First-principles data

Crystal	Space group	Functional	Remark	Mixing enthalpy with respect to Ama2 Ag2CdGeSeTe3 and Ama2 Ag2CdGeSTe3 [meV per atom]
monoclinic Ag4Cd2Ge2SSeTe6	No. 6	MS1	doubtful: it includes the strain energy of another functional's geometry	-0.423